Calculated properties

At the DFT-HSE06 level, Nd2NiO4 in I4/mmm (remark: doubtful: the run may have ended in a false, metastable or unconverged electronic or spin state) shows a calculated VBM–CBM gap of 0.00 eV. At the DFT-PBEsol level, monostrontium ruthenate in Imma (+1.5% equibiaxial strain in (001)) shows a calculated VBM–CBM gap of 0.00 eV. In experiments on unstrained SrRuO3 (Pnma), the band gap is 0 eV (a metal, no gap).